[DFT-r2SCAN] O interstitial near the amorphous HfO2/amorphous InGaZn4O7 interface, interface 2, depth 1.6 Å (a-HfO2), coordinated by 1 O at charge +2 and by 1 Hf, 1 In, 2 Zn at charge -2 (remark: one site in one model; a metastable level in HSE06; the glass itself may hold the carrier; the defect moves or rebonds away from this site; its depth differs with its charge; the same calculation in HSE06 missed its lab check): (+1/-2) charge transition level above the VBM of amorphous InGaZn4O7 = 1.00 eV
[HISS] nitrogen substituting for oxygen near the interface of amorphous Al2O3 on amorphous InGaZn4O7, interface 1, depth 6.4 Å into a-InGaZn4O7, CN(Ga) = 1, CN(In) = 1, CN(Zn) = 2 (remark: one site in one model; a metastable level in HSE06; the glass itself may hold the carrier; includes a wider rearrangement of the stack; the same calculation in HSE06 missed its lab check): (+1/0) charge transition level above the VBM of amorphous InGaZn4O7 = 2.55 eV